Simulation summary

r2SCAN+rVV10 with HSE06 band edges predicts that monolayer calcium iodide stacked on monolayer tin diselenide (remark: this method failed a lab check: barrier for holes) has a valence band offset (SnSe2 relative to CaI2) of 0.594 eV.